NbTiS4 (P2/m)
functional: RPA@r2SCAN
TiS2–NbS2 mixing energy (P-3m1 endmembers as reference): 3.703 meV atom⁻¹